{"compound": "CsRb₃Sn₄Bi₄", "space_group": "#8", "method": "r2SCAN", "energy of mixing from CsSnBi and RbSnBi in the P63mc structure [meV/atom]": 1.054}
{"compound": "CsRbSn₂Bi₂", "space_group": "#8", "method": "r2SCAN", "energy of mixing from CsSnBi and RbSnBi in the P63mc structure [meV/atom]": 1.952}